Computed values

crystal  system  method  remark  Bader charge of the attacked La [e]  Bader charge of the leaving O [e]  Bader charge of the molecule's O [e]  Bader charge of the transferred H [e]
amorphous LaAlO3  reaction La-O + H2O → La-OH + H-O of one molecule with one La-O bond, at one 2.22 Å bond picked for a low transition state and for a low product, with the attacked La bonded to 6 O, and the leaving O to 3 La at angles of 118° and 127° to the bond, in the product  r²SCAN+rVV10  a learned potential made the glass; other bonds change too; the molecule falls apart with no barrier; the attacked bond doesn't fully break  2.22  -1.37  -1.36  0.62